Calculated properties

## polar o-phase of ZrO$_{2}$ (Pca2₁), (111) film at +2% biaxial strain
r2SCAN+rVV10 results
effective coordination number of zirconium: 6.6
average bond length l$_{av}$ of Zr: 2.155 Å
effective coordination number of oxygen: 3.4
average bond length l$_{av}$ of O: 2.155 Å